| Crystal | Space group | Theory | Remark | Total magnetic moment per atom [μB per atom] |
|---|---|---|---|---|
| Ca3N | P-3m1 | r2SCAN+rVV10 | - | 0.00 |
| GaTiTaO6 | P42nm | HSE06 | - | 0.00 |
| Ir1 O6 Sc2 | P321 | r²SCAN | - | 0.00 |
| Li2SnTeO6 | Pnn2 | r²SCAN | - | 0.00 |
| kesterite Cu₂MgSnSe₄ | - | r2SCANh | - | 0.00 |
| perovskite TbGaO₃ | - | r2SCAN+U | 4f moments left out | 0.00 |
| Mo3 Ti5 | C2/m | r²SCAN | the magnetic order is undecided | 0.00 |
| spinel Ni₂CoO₄ | Fd3̄m | r²SCAN | - | 0.14 |
| Au4 Ca5 | P2₁/c | r2SCAN+rVV10 | - | 0.00 |
| Bi1 In4 Te3 | R3̄m | r2SCAN+rVV10 | - | 0.00 |
| Cu2 Se1 Sn1 Te3 Zn1 | P1 | HSE06 | - | 0.00 |
| Al1 Cd1 Sb1 Te1 | Pmn2₁ | HSE06 | - | 0.00 |
| Ca3 Ga2 P4 | C2/c | r2SCAN+rVV10 | - | 0.00 |
| Ba1 Sr2 Zn4 | Immm | r²SCAN | - | 0.00 |
| Hf1 Se3 | P2₁/m | r2SCAN+rVV10 | - | 0.00 |
| Bi1 Ca1 La1 O6 Sr1 | P2₁ | r2SCANh | - | 0.00 |
| YVO3 | Pnma | HSEsol | - | 0.00 |
| CaNdAlO4 | I4mm | r²SCAN | 4f moments left out | 0.00 |
| I2 Si1 Y2 | R3̄m | r2SCAN+D4 | - | 0.00 |
| MgMn2(PO4)2F2 | P-1 | r2SCAN+U | - | 0.00 |
| Ag4 Ga2 Na1 | P4₂/mnm | r²SCAN | - | 0.00 |
| Y3Ni6Zn5 | Immm | r²SCAN | - | 0.00 |
| K4Hf5O12 | P-3m1 | HSE06 | - | 0.00 |
| Hg1 In2 Te2 | P2₁/m | r2SCAN+rVV10 | - | 0.00 |